ωB97M-V with measured sublimation enthalpies run on the reaction TaBr5(g) + 5 Al(CH3)3(g) → Ta(s) + 5 Al(CH3)2Br(g) + 5 CH3(g) (remark: this method missed its lab check) finished: ΔrH(298 K) = 5.74 eV
ωB97M-V with measured sublimation enthalpies run on the reaction Ru(C6H6)(chd)(g) + 12 NH3(g) → Ru(s) + 12 HCN(g) + 19 H2(g), chd: 1,3-cyclohexadiene (remark: this method missed its lab check) finished: ΔrH(298 K) = 20.59 eV